Calculated properties

HSE06 hybrid DFT predicts that AuAg3Li4S4 (C2/m) has a theoretical energy gap of 2.47 eV.